Calculated properties

formula  system  theory  remark  absolute IR intensity A per cell (E-field perpendicular to the surface) [km/mol]
α-cristobalite SiO2(101) with 4.9 single silanols per nm²  band of the C-C stretch of CH3 bonded to C (mixed with the rock of CH3 bonded to C; the higher in wavenumber of 2 such; 3 modes per cell) at the reacting site after the step O-H* + Hf(OiPr)4 → O-Hf(OiPr)3* + iPrOH, 1.6 nm² cell  r2SCAN+rVV10  not checked against measurements; the product may have lower forms  8.7